Computed values

LaI3 in Cmcm by r²SCAN+rVV10 => elastic stiffness constant C11 50.2 GPa, elastic stiffness constant C12 12.3 GPa, elastic stiffness constant C13 19.1 GPa, elastic stiffness constant C22 22.2 GPa, elastic stiffness constant C23 7.9 GPa, elastic stiffness constant C33 52.5 GPa
Mo2IrPt in Pmmm by r2SCAN => average interband contribution to Im(ε) in the 800–2500 nm range 50
CaLa3Bi4 in Pm-3m by r²SCAN+rVV10 => Ca–Bi nearest-neighbor distance 3.30 Å, La–Bi nearest-neighbor distance 3.30 Å
HfCo5P2 in Immm by r2SCAN => Vzz(Hf) 15.5 ×10²¹ V/m², electric field gradient asymmetry η at the hafnium nucleus 0.05, modulus of the hafnium nuclear quadrupole coupling e²Qq/h 1263 MHz, highest nuclear quadrupole resonance frequency of hafnium 271 MHz, Vzz(P) 2.91 ×10²¹ V/m², electric field gradient asymmetry η at the phosphorus nucleus 0.81
U2Co3Ge in P6_3/mmc by r2SCAN => DOS(EF) (with SOC) 0.97 per eV per atom
Na2SbB3O8 in P2_1/c by r2SCAN => 5s-projected electron count per Sb site in the occupied bands 0.7, centroid of the occupied Sb 5s PDOS (E_VBM = 0) -8.63 eV, 5p-projected electron count per Sb site in the occupied bands 1.1, centroid of the occupied Sb 5p PDOS (E_VBM = 0) -5.31 eV, 2p-projected electron count per B site in the occupied bands 1.1, centroid of the occupied B 2p PDOS (E_VBM = 0) -4.73 eV
K2YbCuCl6 in Fm-3m by r²SCAN+rVV10 => Vzz(K) -0.04 ×10²¹ V/m², electric field gradient asymmetry η at the potassium nucleus 0.00, modulus of the potassium nuclear quadrupole coupling e²Qq/h 0.061 MHz, highest nuclear quadrupole resonance frequency of potassium 0.031 MHz, Vzz(Cu) -0.40 ×10²¹ V/m², electric field gradient asymmetry η at the copper nucleus 0.00
Cs2KU2Si4O14 in P2/m by r²SCAN+U => average partial charge on cesium by Bader partitioning 0.90 e, average partial charge on potassium by Bader partitioning 0.85 e, average partial charge on uranium by Bader partitioning 2.82 e, average partial charge on silicon by Bader partitioning 3.33 e, average partial charge on oxygen by Bader partitioning -1.55 e